First-principles data

[DFT-PBEsol] Ba3 Be1 N2 S1 (space group P4/mmm, No. 123): lowest zone-center optical phonon frequency (negative if imaginary) = -133.2 cm⁻¹
[rev-vdW-DF2] In1 N1 Sr1 (space group P4/nmm, No. 129): average DOS within approximately ±0.4 eV of the Fermi level = 0.173 states/eV per atom